[r2SCAN meta-GGA] amorphous oxide of indium and tungsten, metal atomic ratio 5:1 (remark: a learned potential made the glass; not checked against measurements): share of In atoms with coordination number 4 = 4 %, share of In atoms with coordination number 5 = 41 %, share of In atoms with coordination number 6 = 53 %, share of In atoms with coordination number 7 = 2 %
[r2SCAN meta-GGA] amorphous oxide of indium and tungsten, metal atomic ratio 14:1 (remark: a learned potential made the glass; not checked against measurements): share of In atoms with coordination number 4 = 2 %, share of In atoms with coordination number 5 = 34 %, share of In atoms with coordination number 6 = 61 %, share of In atoms with coordination number 7 = 4 %
[r2SCAN meta-GGA] a-In-Ga-Zn-O with an In:Ga:Zn atomic ratio of 1:2:1 (remark: a learned potential made the glass): share of In atoms with coordination number 4 = 1 %, share of In atoms with coordination number 5 = 45 %, share of In atoms with coordination number 6 = 51 %, share of In atoms with coordination number 7 = 2 %
[r2SCAN meta-GGA] a-In-Ga-Zn-O with an In:Ga:Zn atomic ratio of 1:1:4 (remark: a learned potential made the glass): share of In atoms with coordination number 4 = 4 %, share of In atoms with coordination number 5 = 58 %, share of In atoms with coordination number 6 = 38 %
[r2SCAN meta-GGA] a-In-Ga-Zn-O with an In:Ga:Zn atomic ratio of 3:2:1 (remark: a learned potential made the glass): share of In atoms with coordination number 4 = 2 %, share of In atoms with coordination number 5 = 39 %, share of In atoms with coordination number 6 = 57 %, share of In atoms with coordination number 7 = 1 %
[r2SCAN meta-GGA] a-In-Ga-Zn-O with an In:Ga:Zn atomic ratio of 4:1:1 (remark: a learned potential made the glass): share of In atoms with coordination number 4 = 4 %, share of In atoms with coordination number 5 = 40 %, share of In atoms with coordination number 6 = 54 %, share of In atoms with coordination number 7 = 1 %
[r2SCAN meta-GGA] amorphous oxide of indium and silicon, metal atomic ratio 5:1 (remark: a learned potential made the glass; not checked against measurements): share of In atoms with coordination number 4 = 2 %, share of In atoms with coordination number 5 = 39 %, share of In atoms with coordination number 6 = 57 %, share of In atoms with coordination number 7 = 2 %